Computed values

Task: estimate the DFT-r2SCAN result for GaAl5P4As2 [No. 8] ((001) biaxial strain, ε = +1%).
Answer: largest P–ligand distance in the first coordination shell 2.410 angstrom and strain component in the direction normal to (001) -0.774 %

Task: estimate the DFT-r2SCAN result for Ni8As2P [No. 12] ((001) biaxial strain, ε = +1.6%).
Answer: largest P–ligand distance in the first coordination shell 2.278 angstrom and strain component in the direction normal to (001) -1.963 %

Task: estimate the r²SCAN+D3(BJ) result for C20H20F6O4PS12 [No. 2].
Answer: largest P–ligand distance in the first coordination shell 1.624 angstrom

Task: estimate the DFT-r2SCAN result for Ba8Sn3GeP8 [P1] (-0.8% biaxial strain in the (001) plane).
Answer: largest P–ligand distance in the first coordination shell 2.487 angstrom and strain component in the direction normal to (001) 0.551 %

Task: estimate the DFT-r2SCAN result for Ga5N2P2As [No. 44] (uniaxial [010] strain of +2%).
Answer: largest P–ligand distance in the first coordination shell 2.325 angstrom and avg. transverse strain εT -0.544 %

Q: What does DFT-r2SCAN give for TaNb3As2P2 [C2] (+3% biaxial strain in the (001) plane)?
A: The largest P–ligand distance in the first coordination shell is 2.651 angstrom and the strain component in the direction normal to (001) is -1.235 %.

Task: estimate the DFT-HSE06 result for Ga4Al3P2As5 [No. 44] (at 4 GPa).
Answer: largest P–ligand distance in the first coordination shell 2.357 angstrom and volume change -4.471 %

Task: estimate the DFT-HSE06 result for GaAl3P2Sb2 [Amm2].
Answer: largest P–ligand distance in the first coordination shell 2.437 angstrom

Q: What does DFT-r2SCAN give for Ca2Ag7AuP4 [Pm] (+1.2% biaxial strain in the (001) plane)?
A: The largest P–ligand distance in the first coordination shell is 2.700 angstrom and the strain component in the direction normal to (001) is -1.117 %.

Task: estimate the DFT-HSE06 result for BaHfAsPO8 [No. 8] ((100) biaxial strain, ε = +1.6%).
Answer: largest P–ligand distance in the first coordination shell 1.552 angstrom and strain component in the direction normal to (100) -1.200 %

Q: What does DFT-r2SCAN give for TaTi3P4 [No. 5] (at 12 GPa)?
A: The largest P–ligand distance in the first coordination shell is 2.500 angstrom and the volume change is -6.430 %.

Q: What does DFT-r2SCAN give for In3Al2B3P8 [No. 16] ((010) biaxial strain, ε = -1%)?
A: The largest P–ligand distance in the first coordination shell is 2.466 angstrom and the strain component in the direction normal to (010) is 0.906 %.

Task: estimate the DFT-r2SCAN result for In2Ga3P4Sb [No. 8] (uniaxial [010] strain of -2.4%).
Answer: largest P–ligand distance in the first coordination shell 2.562 angstrom and avg. transverse strain εT 0.572 %

Q: What does DFT-HSE06 give for Ca5P8 [C2/m] (+2% biaxial strain in the (001) plane)?
A: The largest P–ligand distance in the first coordination shell is 2.282 angstrom and the strain component in the direction normal to (001) is -0.993 %.

Task: estimate the DFT-r2SCAN result for Al6PSb5 [No. 47] (at 6 GPa).
Answer: largest P–ligand distance in the first coordination shell 2.569 angstrom and volume change -8.000 %

Task: estimate the DFT-HSE06 result for ZnP2 [No. 33] (at 20 GPa).
Answer: largest P–ligand distance in the first coordination shell 2.263 angstrom and volume change -16.59 %

Task: estimate the DFT-HSE06 result for Zn3P2O8 [No. 2] (uniaxial [010] strain of -0.75%).
Answer: largest P–ligand distance in the first coordination shell 1.550 angstrom and avg. transverse strain εT 0.279 %

Q: What does DFT-r2SCAN give for In3GaP3Sb [No. 8] (uniaxial [010] strain of +1.5%)?
A: The largest P–ligand distance in the first coordination shell is 2.642 angstrom and the avg. transverse strain εT is -0.421 %.

Task: estimate the DFT-r2SCAN result for Mg3P2O8 [No. 64].
Answer: largest P–ligand distance in the first coordination shell 1.592 angstrom

Q: What does DFT-HSE06 give for Ba2Ge2AsP3 [No. 5] (uniaxial [001] strain of +0.8%)?
A: The largest P–ligand distance in the first coordination shell is 2.337 angstrom and the avg. transverse strain εT is -0.297 %.

Task: estimate the DFT-r2SCAN result for beta-SrGeP2O8 ((001) biaxial strain, ε = +2.4%).
Answer: largest P–ligand distance in the first coordination shell 1.568 angstrom and strain component in the direction normal to (001) -1.291 %

Task: estimate the DFT-r2SCAN result for In2PAs [Pm] (+0.5% biaxial strain in the (100) plane).
Answer: largest P–ligand distance in the first coordination shell 2.581 angstrom and strain component in the direction normal to (100) -0.371 %

Q: What does DFT-r2SCAN give for InAl5P6 [C222] (-2.25% biaxial strain in the (001) plane)?
A: The largest P–ligand distance in the first coordination shell is 2.507 angstrom and the strain component in the direction normal to (001) is 2.195 %.

Q: What does DFT-r2SCAN give for NaMnPO5 [No. 2]?
A: The largest P–ligand distance in the first coordination shell is 1.544 angstrom.